Simulation summary

AgVF<sub>6</sub> (C2/m, monoclinic), (100) face, film thickness 3.9 Å
functional: DFT (r2SCAN)
remark: doubtful: it includes the strain energy of another functional's geometry
surface energy per unit area: 0.14 J/m^2

Sn<sub>2</sub>AsTe (R3m, rhombohedral), (11-20) face, film thickness 4.1 Å
functional: SCAN+rVV10
remark: doubtful: it includes the strain energy of another functional's geometry
surface energy per unit area: 0.37 J/m^2

ScAg2Zn (P4mm), (110) surface, 9.4 Å film
functional: DFT-PBEsol
D(E) averaged from about 0.2 eV below to about 0.2 eV above E<sub>F</sub>: 0.675 states/eV per atom

RuScSr2O6 (R-3, no. 148), neutral O interstitial (O_i), pure-element reservoirs, 30-atom supercell
functional: DFT (r2SCAN)
remark: not the ground state
E<sub>f</sub>: 1.46 eV